Simulation summary

1. (0 0 1)-oriented Zr4BN2 surface (space group C2/m), slab: large: the study of adsorption in BEEF-vdW (on RPBE's structures) BEEF-vdW ensemble standard deviation of the CO adsorption energy 0.29 eV
2. (0001)-oriented HoPd2Al3 surface (space group P6/mmm), slab: large: the study of adsorption in BEEF-vdW (on RPBE's structures) BEEF-vdW ensemble standard deviation of the CO adsorption energy 0.13 eV
3. (10-10)-oriented Li2Pt surface (space group P6/mmm), slab: large: the study of adsorption in BEEF-vdW (on RPBE's structures) BEEF-vdW ensemble standard deviation of the CO adsorption energy 0.30 eV
4. (0 0 1)-oriented LaPt5Ge2 surface (space group I4/mmm), slab: large: the study of adsorption in BEEF-vdW (on RPBE's structures) BEEF-vdW ensemble standard deviation of the CO adsorption energy 0.07 eV
5. (0 0 1)-oriented CaRh4P3 surface (space group P4/mmm): the study of adsorption in BEEF-vdW (on RPBE's structures) BEEF-vdW ensemble standard deviation of the CO adsorption energy 0.22 eV
6. (0 0 1)-oriented Pt2Ge surface (space group I4/mmm): the study of adsorption in BEEF-vdW (on RPBE's structures) BEEF-vdW ensemble standard deviation of the CO adsorption energy 0.19 eV
7. (0 0 1)-oriented Hf3NiSi3 surface (space group C2/m): the study of adsorption in BEEF-vdW (on RPBE's structures) BEEF-vdW ensemble standard deviation of the CO adsorption energy 0.18 eV
8. (1 1 0)-oriented CaPtSi2 surface (space group Cmcm): the study of adsorption in BEEF-vdW (on RPBE's structures) BEEF-vdW ensemble standard deviation of the CO adsorption energy 0.18 eV
9. (3 1 -1)-oriented Ta2Nb2C3 surface (space group C2/m): the study of adsorption in BEEF-vdW (on RPBE's structures) BEEF-vdW ensemble standard deviation of the CO adsorption energy 0.32 eV
10. (0001)-oriented Zr5In2C3 surface (space group R-3m): the study of adsorption in BEEF-vdW (on RPBE's structures) BEEF-vdW ensemble standard deviation of the CO adsorption energy 0.25 eV
11. (2 1 0)-oriented orthorhombic PtGe surface, slab: large: the study of adsorption in BEEF-vdW (on RPBE's structures) BEEF-vdW ensemble standard deviation of the CO adsorption energy 0.14 eV
12. (1 1 4)-oriented Pd4InAs surface (space group Pnma): the study of adsorption in BEEF-vdW (on RPBE's structures) BEEF-vdW ensemble standard deviation of the CO adsorption energy 0.14 eV
13. (1 3 1)-oriented TiSi2-type TiGe2 surface: the study of adsorption in BEEF-vdW (on RPBE's structures) BEEF-vdW ensemble standard deviation of the CO adsorption energy 0.17 eV
14. (1 0 0)-oriented Ta3Ru5B2 surface (space group P4/mbm): the study of adsorption in BEEF-vdW (on RPBE's structures) BEEF-vdW ensemble standard deviation of the CO adsorption energy 0.21 eV
15. (0 0 1)-oriented Sr2Nb5O9 surface (space group P4/mmm): the study of adsorption in BEEF-vdW (on RPBE's structures) BEEF-vdW ensemble standard deviation of the CO adsorption energy 0.21 eV
16. (1 1 6)-oriented NbIr2 surface (space group I41/amd): the study of adsorption in BEEF-vdW (on RPBE's structures) BEEF-vdW ensemble standard deviation of the CO adsorption energy 0.23 eV
17. W4B3 (space group Pc), (001) surface, slab: large: the study of adsorption in BEEF-vdW (on RPBE's structures) BEEF-vdW ensemble standard deviation of the CO adsorption energy 0.11 eV
18. TaV2 (space group I4/mmm), (110) surface, slab: large: the study of adsorption in BEEF-vdW (on RPBE's structures) BEEF-vdW ensemble standard deviation of the CO adsorption energy 0.30 eV
19. (10-10)-oriented InZr3N2 surface (space group P63/mmc): the study of adsorption in BEEF-vdW (on RPBE's structures) BEEF-vdW ensemble standard deviation of the CO adsorption energy 0.21 eV
20. (1 1 1)-oriented Ta3V3C surface (space group Fd-3m): the study of adsorption in BEEF-vdW (on RPBE's structures) BEEF-vdW ensemble standard deviation of the CO adsorption energy 0.24 eV
21. (0001)-oriented Ta3AlC2 MAX phase surface, slab: large: the study of adsorption in BEEF-vdW (on RPBE's structures) BEEF-vdW ensemble standard deviation of the CO adsorption energy 0.21 eV